First-principles data

Task: estimate the PBEsol ΔSCF on r2SCAN+rVV10 geometries result for a Hf atom (bonded to 3 N and 5 C, and to F of the surface) of intact adsorbed HfCp(NMe2)3 on F-terminated m-HfO2(-111) (18.3 F nm⁻²) (θ = 0.76 nm⁻²) (remark: its lab check passed, but had no case like this; the surface is metastable, as it has a lower form; its calibration, in a metal, may not carry over; a bond of the surface opens; less sure for a transition metal in a compound).
Answer: BE(Hf 4f7/2) relative to E_vac of the surface prior to adsorption (single-line experimental calibration) 22.16 eV